Cu1 Se2 Zn1 (space group R3m, No. 160) by r2SCAN => density 5.57 g/cm^3, E$_{hull}$ (compound itself excluded from the hull) 32 meV atom⁻¹, cohesive energy 3.10 eV/atom, density of states at the Fermi level 0.48 per eV per atom
Li2 O5 Zn4 (space group Pnnm, No. 58) by r2SCAN => density 4.92 g/cm^3, E$_{hull}$ (compound itself excluded from the hull) 12 meV atom⁻¹, cohesive energy 3.84 eV/atom
Cd1 Hg4 Sr1 (space group P$\bar{6}$, No. 174) by r2SCAN => density 10.51 g/cm^3, E$_{hull}$ (compound itself excluded from the hull) 36 meV atom⁻¹, cohesive energy 1.08 eV/atom, density of states at the Fermi level 0.35 per eV per atom
marcasite-type CuSe$_{2}$ by vdW-DF-cx => density 6.40 g/cm^3, E$_{hull}$ (compound itself excluded from the hull) -36 meV atom⁻¹, density of states at the Fermi level 0.48 per eV per atom
Ni1 Pd3 Si4 (space group P2$_{1}$/m, No. 11) by r2SCAN => density 7.22 g/cm^3, E$_{hull}$ (compound itself excluded from the hull) 37 meV atom⁻¹, cohesive energy 4.93 eV/atom, density of states at the Fermi level 0.26 per eV per atom
Cu1 F1 Na1 Se1 (space group P4/nmm, No. 129) by r2SCAN+rVV10 => density 4.50 g/cm^3, E$_{hull}$ (compound itself excluded from the hull) 210 meV atom⁻¹, cohesive energy 3.59 eV/atom, density of states at the Fermi level 0.51 per eV per atom
Pt5Te6 (space group P-31c) by r2SCAN+D4 => density 11.37 g/cm^3, E$_{hull}$ (compound itself excluded from the hull) 167 meV atom⁻¹, density of states at the Fermi level 0.56 per eV per atom
CsTaW2N6 (space group I41/a) by r2SCAN => density 5.90 g/cm^3, E$_{hull}$ (compound itself excluded from the hull) 41 meV atom⁻¹, cohesive energy 6.03 eV/atom
Al1 As1 O4 (space group P3$_{2}$21, No. 154) by r2SCAN => density 3.33 g/cm^3, E$_{hull}$ (compound itself excluded from the hull) -91 meV atom⁻¹, cohesive energy 5.15 eV/atom; vs observed: density 3.25 g/cm³
Hf1 Os1 Pd1 Sb2 Zr1 (space group Pmm2, No. 25) by r2SCAN => density 10.59 g/cm^3, E$_{hull}$ (compound itself excluded from the hull) 3 meV atom⁻¹, cohesive energy 5.67 eV/atom
In1 Nb2 Sc2 V1 (space group P4/mmm, No. 123) by PBEsol => density 6.47 g/cm^3, E$_{hull}$ (compound itself excluded from the hull) 139 meV atom⁻¹, density of states at the Fermi level 1.32 per eV per atom
O6 Te2 Th1 (space group P2$_{1}$/c, No. 14) by r2SCAN+rVV10 => density 6.81 g/cm^3, E$_{hull}$ (compound itself excluded from the hull) -19 meV atom⁻¹, cohesive energy 5.34 eV/atom; vs observed: O6 Te2 Th1 (cubic): density 5.95 g/cm³ (X-ray density, powder X-ray diffraction)
O3-LiCoO₂ by r2SCAN => density 5.12 g/cm^3, E$_{hull}$ (compound itself excluded from the hull) -52 meV atom⁻¹, cohesive energy 4.75 eV/atom; vs observed: density 5.05 g/cm³ (layered rhombohedral)
BeSb2 (space group I41/amd) by r2SCAN => density 5.35 g/cm^3, cohesive energy 2.97 eV/atom, density of states at the Fermi level 0.02 per eV per atom
La6 Ni6 P16 S1 (space group R3m, No. 160) by r2SCAN => density 5.37 g/cm^3, E$_{hull}$ (compound itself excluded from the hull) 71 meV atom⁻¹, cohesive energy 4.77 eV/atom, density of states at the Fermi level 0.13 per eV per atom
Ba1 P2 S6 Sn1 (space group P2$_{1}$, No. 4) by r2SCAN => density 3.33 g/cm^3, E$_{hull}$ (compound itself excluded from the hull) 8 meV atom⁻¹, cohesive energy 3.87 eV/atom
ZrCu6Ga6 (space group Immm) by r2SCAN => density 8.19 g/cm^3, E$_{hull}$ (compound itself excluded from the hull) -29 meV atom⁻¹, cohesive energy 3.82 eV/atom, density of states at the Fermi level 0.22 per eV per atom
Ba1 I1 Si1 (space group I$\bar{4}$2m, No. 121) by r2SCAN => density 4.02 g/cm^3, cohesive energy 3.88 eV/atom
Mg3B5C (space group Cmmm) by r2SCAN => density 2.82 g/cm^3, E$_{hull}$ (compound itself excluded from the hull) 36 meV atom⁻¹, cohesive energy 5.00 eV/atom, density of states at the Fermi level 0.13 per eV per atom
Ca2 Fe3 O24 P6 Sb1 (space group R3, No. 146) by r2SCAN+U => density 3.35 g/cm^3, E$_{hull}$ (compound itself excluded from the hull) 9 meV atom⁻¹
B11 Be1 Sc2 Y2 Zr2 (space group P$\bar{6}$m2, No. 187) by r2SCAN => density 4.83 g/cm^3, E$_{hull}$ (compound itself excluded from the hull) 74 meV atom⁻¹, density of states at the Fermi level 0.28 per eV per atom
Na6 O18 Tb8 (space group P2$_{1}$/c, No. 14) by r2SCAN0 => density 6.44 g/cm^3, E$_{hull}$ (compound itself excluded from the hull) 92 meV atom⁻¹
Ca2 O4 Ti1 (space group Fd$\bar{3}$m, No. 227) by r2SCAN+U => density 3.39 g/cm^3, E$_{hull}$ (compound itself excluded from the hull) 87 meV atom⁻¹
N11 Sb1 Si6 Sm2 (space group P4bm, No. 100) by r2SCAN => density 5.05 g/cm^3, E$_{hull}$ (compound itself excluded from the hull) 122 meV atom⁻¹
LiCu4B10C10N10I5 (space group Pm) by r2SCAN+rVV10 => density 3.57 g/cm^3
Mo1 Se2 (space group P31m, No. 157) by r2SCAN+rVV10 => density 6.64 g/cm^3, E$_{hull}$ (compound itself excluded from the hull) 173 meV atom⁻¹, cohesive energy 4.38 eV/atom; vs observed: Mo1 Se2 (P63/mmc): density 6.9 g/cm³, cohesive energy 4.55 eV per atom (heats of formation)
Au1 Pt1 Sr2 (space group Fm$\bar{3}$m, No. 225) by r2SCAN+rVV10 => density 9.29 g/cm^3, cohesive energy 4.23 eV/atom, density of states at the Fermi level 0.50 per eV per atom
Ca2 Hg1 Se3 (space group P$\bar{3}$m1, No. 164) by r2SCAN+rVV10 => density 5.71 g/cm^3, E$_{hull}$ (compound itself excluded from the hull) 98 meV atom⁻¹, cohesive energy 3.76 eV/atom
As2 Mg1 Se2 Te2 (space group R$\bar{3}$m, No. 166) by vdW-DF-cx => density 5.59 g/cm^3, E$_{hull}$ (compound itself excluded from the hull) 31 meV atom⁻¹
Cs4 Cu2 Hg1 O4 (space group C2/m, No. 12) by r2SCAN+U => density 5.37 g/cm^3, E$_{hull}$ (compound itself excluded from the hull) 38 meV atom⁻¹
Cs4 Sb2 Zn1 (space group R$\bar{3}$m, No. 166) by r2SCAN+rVV10 => density 3.88 g/cm^3, E$_{hull}$ (compound itself excluded from the hull) -40 meV atom⁻¹, cohesive energy 2.07 eV/atom
Li1 Ni6 O7 (space group R$\bar{3}$, No. 148) by r2SCAN => density 6.34 g/cm^3, E$_{hull}$ (compound itself excluded from the hull) 19 meV atom⁻¹, cohesive energy 4.79 eV/atom, density of states at the Fermi level 0.61 per eV per atom